DFT results

6H-SiC (P63mc) (under biaxial strain of +1% in the (10-10) plane, other dimensions fixed) was studied in r2SCAN meta-GGA, where its total (electronic + ionic) dielectric constant equals 10. Measurements on unstrained SiC (6H, P63mc) find a static permittivity of 10 (300 K).
Ba4H4At3Br (I4mm) was studied in DFT (PBEsol), where its total (electronic + ionic) dielectric constant equals 10.
Within DFT (PBEsol), InMoO4F (C2/m) (-3% [001] uniaxial strain) is found to have a total (electronic + ionic) dielectric constant of 6.
CaHN (Pnma) was studied in DFT (PBEsol), where its total (electronic + ionic) dielectric constant equals 32.